Calculated properties

r²SCAN ΔSCF run on amorphous In-Ga-O with In:Ga = 1:1, In atom (with a share of the trapped electrons; neighbours O at 2.06, 2.15 and 2.15 Å; nearest metal Ga at 2.57 Å; 1.32 Å from the defect) at an O vacancy (charge 0; the missing O was bonded to 1 In and 2 Ga; nearest metals In at 1.3 Å, Ga at 1.6 Å, In at 3.5 Å, Ga at 3.5 Å and Ga at 3.5 Å) (remark: not checked against measurements; a learned potential made the glass; includes a lasting rearrangement of the glass) finished: In 3d core-level binding energy shift relative to the In average in the defect-free film = -0.07 eV